First-principles data

| Formula | Symmetry | System | Method | Result | expt. |
|---|---|---|---|---|---|
| stibnite Sb2S3 | Pnma | Zr substituting for Sb (3-fold site), 1 in 16 | r2SCAN+D3(BJ) | calculated widest DOS gap near the Fermi level E$_{F}$ 1.189 eV; calculated ε(lowest unoccupied) − ε(highest occupied) 0.000 eV | undoped Sb2S3 (stibnite, Pnma): band gap = 1.72 eV |
| ordered In$_{0.8}$Al$_{0.2}$P$_{0.6}$Sb$_{0.4}$ | I-4m2 | $\mathrm{Ti_{In}}$ defect (next to 4 P), sublattice concentration 1/12 | DD-RSH-CAM | calculated widest DOS gap near the Fermi level E$_{F}$ 1.066 eV; calculated ε(lowest unoccupied) − ε(highest occupied) 1.066 eV; cell spin magnetic moment 1 μ_B; maximum local spin moment 0.881 μ_B | - |
| hexagonal delafossite YCuO$_{2}$ | - | $\mathrm{Mn_{Cu}}$ defect, sublattice concentration 1/8 | HSE06 | calculated widest DOS gap near the Fermi level E$_{F}$ 1.463 eV; calculated ε(lowest unoccupied) − ε(highest occupied) 1.430 eV; cell spin magnetic moment 4 μ_B; maximum local spin moment 3.638 μ_B | undoped YCuO2 (phase not stated): optical gap = 3.5 eV |
| TlAu3O6 | C2/m | - | r2SCAN+rVV10 | calculated widest DOS gap near the Fermi level E$_{F}$ 1.258 eV; calculated ε(lowest unoccupied) − ε(highest occupied) 1.258 eV | - |